DFT results

Task: estimate the r2SCAN meta-GGA result for the Ge_Y–F_O pair in cubic Y2O3 (q = +2, 6-fold coordinated Y site, host Y–O bond lengths 2.25–2.33 Å) (remark: such values missed their lab check, which had only other elements).
Answer: initial-state chemical shift of the yttrium 3d binding energy for one atom 2.7 Å from the centre of the defect, referenced to the perfect lattice 0.78 eV, initial-state Y 3d BE shift vs. pristine bulk (one atom at 2.8 Å from the defect center, lower-valued of 2 distinct environments there) 0.81 eV, initial-state Y 3d core-level binding energy shift relative to the pristine crystal for an atom 2.8 Å from the defect center (higher value of 2 inequivalent site types at that distance) 0.95 eV, initial-state chemical shift of the yttrium 3d binding energy for one atom 4.1 Å from the centre of the defect, referenced to the perfect lattice 0.79 eV and initial-state chemical shift of the yttrium 3d binding energy for one atom 4.8 Å from the centre of the defect, referenced to the perfect lattice 0.29 eV